| Crystal | Case | Method | Remark | Result |
|---|---|---|---|---|
| clean (0001)-oriented α-Al$_{2}$O$_{3}$ surface | Cl atom (bonded to Al of the surface) of reacted GeCl4 (split into Cl3Ge (on Al and O) and Cl (on Al)), surface coverage 0.73 nm⁻² | HSE06 ΔSCF on r2SCAN+rVV10 geometries | its lab check passed, but had no case like this; other products may be lower | core-level Cl 2p3/2 binding energy (from the vacuum level of the adsorbate-free surface, calibrated to one measured line) 202.82 eV |
| amorphous HfO2 with 6.7 OH per nm² | Cl atom (bonded to Hf of the surface) of reacted HCl (split into Cl (on Hf) and H (on O)), coverage 0.84 per nm² | HSE06 ΔSCF on r2SCAN+rVV10 geometries | its lab check passed, but had no case like this; one small patch, and a learned potential made the glass; other products may be lower | core-level Cl 2p3/2 binding energy (from the vacuum level of the adsorbate-free surface, calibrated to one measured line) 203.02 eV |
| Mo(110), with half a layer of O in threefold hollows (2×1) | Cl atom (bonded to 3 Mo of the surface; one of 2 alike) of reacted Si2Cl6 (split into Cl4Si2 (on O) and 2 × Cl (on Mo)), coverage 0.89 per nm² | PBEsol ΔSCF on r2SCAN+rVV10 geometries | its lab check passed, but had no case like this; other products may be lower | core-level Cl 2p3/2 binding energy (from the Fermi level, calibrated to one measured line) 198.96 eV |
| clean Ru(0001) surface | Cl atom (bonded to Zr, and to 2 Ru of the surface; one of 2 alike) of intact adsorbed ZrCl4, surface coverage 0.99 nm⁻² | r2SCAN ΔSCF on r2SCAN+rVV10 geometries | its lab check passed, but had no case like this | core-level Cl 2p3/2 binding energy (from the Fermi level, calibrated to one measured line) 199.03 eV |